DFT results

GaAl3Sb4 (Pmm2, no. 25) / evGW0@r²SCAN / computed E_gap 1.56 eV
NiAs-type ScTe (P63/mmc, no. 194), ε_biax = -1% in the (11-20) plane / HSE06 / computed E_gap 0.00 eV